Sn on the Mo site at the (112)[1-10] symmetric tilt grain boundary in C11b MoSi2, one impurity atom per 0.82 nm² / RPBE (remark: not checked against measurements) / segregation energy from a substitutional site in bulk MoSi2 (negative if bound) (most stable site) -2.13 eV